HfPtSe2Te2 in Cm, No. 8, ultrathin sheet, 3L; HSE06+D3(BJ) (remark: doubtful); electron affinity (EA) 4.89 eV
In2Ga2PSb3 (11-20) surface in P3m1, No. 156, d_slab = 4.3 Å; r2SCAN+D3(BJ)-ATM; electron affinity (EA) 3.71 eV
Ra2SrPo3 (10-10) surface in P-3m1, No. 164, d_slab = 17.4 Å; HISS; electron affinity (EA) 3.26 eV
Ag2TeS2Se (010) surface in Cmc21, No. 36, d_slab = 4.2 Å; GGA-PBEsol; electron affinity (EA) 4.24 eV
Ga3NP2 (010) surface in Imm2, No. 44, d_slab = 5.5 Å; r2SCAN+rVV10; electron affinity (EA) 4.92 eV
CsKC2 in Pnma, (010) surface, 11.7 Å film; rev-vdW-DF2; electron affinity (EA) 1.31 eV
Ba2CN2Br2 in C2/m, (010) surface, 4.6 Å film; GGA-PBEsol; electron affinity (EA) 1.85 eV
Mg5S4Se in I4/mmm, (100) surface, 5.6 Å film; SG4; electron affinity (EA) 3.89 eV